Q: What does r²SCAN give for Ti-substituted Hf$_{0.5}$Zr$_{0.5}$O$_2$ (monoclinic, P21/c) with a Ti cation fraction of 12.5% (polar-phase (001) in-plane lattice, ε$_∥$ = 0%, this phase in its lowest-energy epitaxial orientation, single quasirandom Hf$_{14}$Zr$_{14}$Ti$_4$O$_{64}$ supercell) (remark: not checked against measurements)?
A: The one third of the trace of the static dielectric tensor at fixed strain is 21.8, the static κ normal to the film at fixed strain, long axis out-of-plane, 2-fold axis in-plane is 17.3, the one third of the trace of the optical dielectric tensor is 4.97, the smallest principal value of ε$_r$^S (static) is 16.7, the intermediate principal static κ at fixed strain is 23.9 and the highest principal component of the static clamped-strain permittivity is 24.8.